formula  space group  expt.  functional  remark  theoretical energy gap [eV]
In2HfBr6  Fm-3m  -  HSE06 with spin-orbit coupling  -  3.82
wurtzite GaAs  P63mc  GaAs (F-43m): band gap = 1.42 eV (300 K, bulk)  HSE06 hybrid DFT  -  1.44
NaAcN2H2  Cm  -  r2SCAN meta-GGA  -  2.40
LiMg2Te2I  Cmc2_1  -  HSE06 hybrid DFT  -  3.60
defect chalcopyrite HgAl2Te4  -  -  HSE06 hybrid DFT  -  1.96
NbXeF7  P2_1/c  -  an optimally tuned hybrid with spin-orbit coupling  -  8.53
Cs2Ir2P2Cl  I4/mmm  -  r2SCAN+rVV10  -  0.00
Mg2MnN2  Ibca  -  HSE06 hybrid DFT  -  2.05
SmNiAsO  P4/nmm  -  r2SCAN meta-GGA  4f levels left out  0.00
K3Ta3Si2O13  P-62m  K3Ta3Si2O13 (phase not stated): band gap = 4.1 eV (powder)  HSE06 hybrid DFT  -  4.58
Si4O7Te  P-62c  -  r2SCAN meta-GGA  -  3.23
SrSbO3  P2_1/c  -  DD-RSH-CAM with spin-orbit coupling  -  2.49